{"compound": "Zr2HfS6", "system": "atomically thin sheet, +3% in-plane uniaxial strain perpendicular to the shortest lattice vector, other dimensions fixed", "method": "LDA", "electron affinity [eV]": 5.48}